Calculated properties

Q: What does r²SCAN with independent particles and HSE06's gap give for Ga1 Se1 (P-3m1, No. 164)?
A: The variation of the optical absorption onset with polarisation is 1.25 eV, the ε∞ (IPA) is 7.42, the theoretical maximum solar cell efficiency for a film 500 nm thick is 21.4 % and the absorption coefficient at 589 nm is 1.28 per μm.
Experimentally, Ga1 Se1 (phase not stated) has an electronic permittivity of 6.55.

Task: estimate the r²SCAN with independent particles and B3LYP's gap result for Li5Al3B2Te10 (I-4) (gap: own, wavelength: 532, thickness: 500).
Answer: variation of the optical absorption onset with polarisation 0.00 eV, absorption coefficient at 532 nm 0.00 per μm, theoretical maximum solar cell efficiency for a film 500 nm thick 0.8 %, ε∞ (IPA) 5.74 and Vd 13.2

Q: What does r²SCAN with independent particles and G0W0's gap give for Be1 Mg2 P2 (P63/mmc, No. 194)?
A: The variation of the optical absorption onset with polarisation is 0.25 eV, the ε∞ (IPA) is 6.46, the theoretical maximum solar cell efficiency for a film 500 nm thick is 1.3 % and the absorption coefficient at 589 nm is 0.00 per μm.

Q: What does r²SCAN with independent particles and HSE06's gap give for As4 Br1 Cl4 Ga4 Ge2 H5 (P3m1, No. 156)?
A: The variation of the optical absorption onset with polarisation is 2.70 eV, the ε∞ (IPA) is 5.65, the theoretical maximum solar cell efficiency for a film 500 nm thick is 25.5 % and the absorption coefficient at 589 nm is 2.54 per μm.

Task: estimate the r²SCAN+rVV10 with independent particles and HSE06's gap result for As7 Ge7 P24 (P-1, No. 2) (gap: HSE06, wavelength: 589, thickness: 500).
Answer: variation of the optical absorption onset with polarisation 1.10 eV, absorption coefficient at 589 nm 8.91 per μm, theoretical maximum solar cell efficiency for a film 500 nm thick 19.0 % and ε∞ (IPA) 12.00

Task: estimate the r²SCAN+rVV10 with independent particles and HSE06's gap result for Cd6 Cs6 Te11 (P1, No. 1) (gap: HSE06, wavelength: 589, thickness: 500).
Answer: variation of the optical absorption onset with polarisation 1.41 eV, absorption coefficient at 589 nm 1.94 per μm and theoretical maximum solar cell efficiency for a film 500 nm thick 22.0 %

Q: What does r²SCAN with independent particles and HSE06's gap give for ordered InTa0.5Nb0.5O3 (R3, No. 146)?
A: The variation of the optical absorption onset with polarisation is 0.08 eV, the ε∞ (IPA) is 4.76, the theoretical maximum solar cell efficiency for a film 500 nm thick is 4.2 % and the absorption coefficient at 589 nm is 0.00 per μm.

Task: estimate the r²SCAN+rVV10 with independent particles and HSE06's gap result for Cl4 S1 Se1 Sn1 Zn2 (Pmm2, No. 25).
Answer: variation of the optical absorption onset with polarisation 1.54 eV, ε∞ (IPA) 4.16, theoretical maximum solar cell efficiency for a film 500 nm thick 8.9 % and absorption coefficient at 589 nm 0.00 per μm

Q: What does r²SCAN with independent particles and HSE06's gap give for LiMg11HgAu5Al6O24 (P-1)?
A: The variation of the optical absorption onset with polarisation is 2.08 eV, the ε∞ (IPA) is 4.91 and the theoretical maximum solar cell efficiency for a film 500 nm thick is 10.6 %.

Q: What does r²SCAN with independent particles and HSE06's gap give for Ca1 Nb2 O4 (Pbcm, No. 57)?
A: The variation of the optical absorption onset with polarisation is 0.35 eV, the ε∞ (IPA) is 7.49, the theoretical maximum solar cell efficiency for a film 30 nm thick is 7.0 % and the absorption coefficient at 589 nm is 0.00 per μm.

Q: What does r²SCAN+U with independent particles and r²SCAN+U's gap give for Cu1 La2 O6 Sc1 (P21/c, No. 14)?
A: The variation of the optical absorption onset with polarisation is 0.03 eV, the ε∞ (IPA) is 6.64 and the absorption coefficient at 589 nm is 23.51 per μm.

Task: estimate the r²SCAN with independent particles and HSE06's gap result for Ca1 In2 O4 (Fd-3m, No. 227) (gap: HSE06, wavelength: 589, thickness: 500).
Answer: variation of the optical absorption onset with polarisation 0.00 eV, absorption coefficient at 589 nm 0.00 per μm, theoretical maximum solar cell efficiency for a film 500 nm thick 0.0 %, ε∞ (IPA) 3.53 and Vd 32.3

Q: What does r²SCAN with independent particles and HSE06's gap give for InGaO2 (I4/mcm)?
A: The variation of the optical absorption onset with polarisation is 1.21 eV, the ε∞ (IPA) is 6.53, the theoretical maximum solar cell efficiency for a film 500 nm thick is 23.8 % and the absorption coefficient at 589 nm is 16.07 per μm.

Q: What does r²SCAN+rVV10 with independent particles and r²SCAN+rVV10's gap give for K18 Pr16 S32 Se3 (P2, No. 3) (gap: own, wavelength: 589, thickness: 500)?
A: The variation of the optical absorption onset with polarisation is 1.68 eV, the absorption coefficient at 589 nm is 1.44 per μm, the theoretical maximum solar cell efficiency for a film 500 nm thick is 15.6 % and the ε∞ (IPA) is 5.22.

Task: estimate the r²SCAN with independent particles and HSE06's gap result for Cd1 Cu2 S3 Se1 Si1 (Cm, No. 8).
Answer: variation of the optical absorption onset with polarisation 0.10 eV, ε∞ (IPA) 6.55, theoretical maximum solar cell efficiency for a film 500 nm thick 17.3 % and absorption coefficient at 589 nm 0.00 per μm

Q: What does r²SCAN with independent particles and HSE06's gap give for Lu1 O6 Sb3 (R-3, No. 148) (gap: HSE06, wavelength: 589, thickness: 500)?
A: The variation of the optical absorption onset with polarisation is 0.00 eV, the absorption coefficient at 589 nm is 0.00 per μm, the theoretical maximum solar cell efficiency for a film 500 nm thick is 0.3 %, the ε∞ (IPA) is 4.74 and the Vd is 16.8.

Q: What does r²SCAN with independent particles and HSE06's gap give for Al1 B1 O3 (P21/c, No. 14) (gap: HSE06, wavelength: 455, thickness: 500)?
A: The variation of the optical absorption onset with polarisation is 0.23 eV, the absorption coefficient at 455 nm is 0.00 per μm, the theoretical maximum solar cell efficiency for a film 500 nm thick is 0.0 %, the ε∞ (IPA) is 2.88 and the Vd is 109.0.

Q: What does r²SCAN with independent particles and HSE06's gap give for O26 Sn7 Ti6 (C2/c, No. 15) (gap: HSE06, wavelength: 589, thickness: 500)?
A: The variation of the optical absorption onset with polarisation is 0.10 eV, the absorption coefficient at 589 nm is 0.00 per μm, the theoretical maximum solar cell efficiency for a film 500 nm thick is 0.0 %, the ε∞ (IPA) is 4.57 and the Vd is 23.5.

Task: estimate the r²SCAN with independent particles and HSE06's gap result for Mn3 O8 Ta1 (Cmmm, No. 65) (gap: HSE06, wavelength: 193, thickness: 500).
Answer: variation of the optical absorption onset with polarisation 0.05 eV, absorption coefficient at 193 nm 100.36 per μm, theoretical maximum solar cell efficiency for a film 500 nm thick 24.8 % and ε∞ (IPA) 7.46

Task: estimate the r²SCAN with independent particles and G0W0's gap result for cubic BAs (F-43m, No. 216).
Answer: variation of the optical absorption onset with polarisation 0.00 eV, ε∞ (IPA) 8.28, theoretical maximum solar cell efficiency for a film 500 nm thick 0.0 % and absorption coefficient at 589 nm 0.00 per μm

Q: What does r²SCAN with independent particles and G0W0's gap give for Pt2GaSbS2 (P21) (gap: G0W0, wavelength: 248, thickness: 500)?
A: The variation of the optical absorption onset with polarisation is 0.12 eV, the absorption coefficient at 248 nm is 120.35 per μm, the theoretical maximum solar cell efficiency for a film 500 nm thick is 7.6 % and the ε∞ (IPA) is 17.02.

Q: What does r²SCAN+U with independent particles and r²SCAN+U's gap give for Cu1 O3 Y1 (Pnma, No. 62)?
A: The variation of the optical absorption onset with polarisation is 0.18 eV, the ε∞ (IPA) is 9.27 and the absorption coefficient at 589 nm is 26.16 per μm.

Q: What does r²SCAN+rVV10 with independent particles and HSE06's gap give for PtSnSe (Pca21) (gap: HSE06, wavelength: 589, thickness: 500)?
A: The variation of the optical absorption onset with polarisation is 0.24 eV, the absorption coefficient at 589 nm is 30.95 per μm, the theoretical maximum solar cell efficiency for a film 500 nm thick is 15.4 % and the ε∞ (IPA) is 18.81.

Task: estimate the r²SCAN+rVV10 with independent particles and HSE06's gap result for Ca10 Li2 S18 Si4 Sr5 (R-3m, No. 166).
Answer: variation of the optical absorption onset with polarisation 2.22 eV and theoretical maximum solar cell efficiency for a film 500 nm thick 25.8 %